Computed values

When a Ga-on-Ti substitution in baddeleyite-type titania is calculated with HSE, the ε(+/0) − E_v is 0.52 eV, the E_c − ε(+/0) is 3.31 eV, the ε(0/-) − E_v is 0.58 eV and the E_c − ε(0/-) is 3.25 eV.
We ran HSE on N on Se's site in Ag2Ga2SeS3 (space group C2) and found that its ε(0/-) − E_v is 0.45 eV and its E_c − ε(0/-) is 1.58 eV.
When a pair made of a Sr-on-Hf substitution and interstitial F in monoclinic hafnia is calculated with HSE (remark: Sr_Hf–F_i(0) can rearrange into a lower defect; the host may rearrange around Sr_Hf–F_i(0); Sr_Hf–F_i(-1) can rearrange into a lower defect; the host may rearrange around Sr_Hf–F_i(-1); Sr_Hf–F_i can rearrange into a lower defect), the ε(0/-) − E_v is 0.66 eV and the E_c − ε(0/-) is 5.03 eV.
We ran r2SCAN with HSE06 band edges on a Sr vacancy in Sr2InTaO6 (space group I4/m) (remark: The perfect crystal gains by a distortion that a defect or a carrier set off in another calculation, so it is probably unstable at 0 K, and these numbers are for the undistorted form) and found that its ε(3+/2+) − E_v is 0.77 eV, its E_c − ε(3+/2+) is 5.13 eV, its ε(2+/-) − E_v is 0.88 eV, its E_c − ε(2+/-) is 5.02 eV, its ε(-/2-) − E_v is 1.27 eV and its E_c − ε(-/2-) is 4.63 eV.